Formula, Symmetry, System, Functional, Remark, Result
scandium trialuminide, "Pm-3m, no. 221", "L12 phase, uniaxially compressed along [110] with the remaining stresses relaxed to zero", RPBE, past the first instability in r2SCAN, true compressive stress (at 18% compressive strain) 69.1 GPa; true compressive stress (at 20% compressive strain) 83.4 GPa; true compressive stress (at 22% compressive strain) 99.3 GPa; true compressive stress (at 24% compressive strain) 118.5 GPa; true compressive stress (at 26% compressive strain) 140.8 GPa; true compressive stress (at 28% compressive strain) 164.1 GPa
aluminum arsenide, "F-43m, no. 216", "under uniaxial compression along [110], all other stress components relaxed", RPBE, past the first instability in r2SCAN, true compressive stress (at 14% compressive strain) 19.9 GPa; true compressive stress (at 16% compressive strain) 22.7 GPa; true compressive stress (at 17.3% compressive strain) 23.5 GPa; true compressive stress (at 18% compressive strain) 23.3 GPa; true compressive stress (at 18.5% compressive strain) 23.0 GPa; true compressive stress (at 19% compressive strain) 22.3 GPa
silicon carbide, "F-43m, no. 216", "under uniaxial compression along [110], all other stress components relaxed", RPBE, -, true compressive stress (at 12% compressive strain) 73.0 GPa
germanium monotelluride, "R3m, no. 160", "polar rhombohedral structure, in compression along [2-1-10], other stresses relaxed", DFT-r2SCAN, -, true compressive stress (at 12% compressive strain) 7.43 GPa